formula & symmetry & theory & plasma energy [eV] & square root of the mean-square Fermi velocity [×10⁵ m/s] & ρ·λ [×10⁻¹⁶ Ω m²] & minimum plasma frequency [eV] & largest intraband plasma frequency [eV] & ρλ product along the best axis [×10⁻¹⁶ Ω m²] \\
\hline
tetragonal PtZnGe & P4/nmm & r2SCAN meta-GGA & 5.97 & 8.69 & 12.8 & 4.34 & 6.63 & 10.6 \\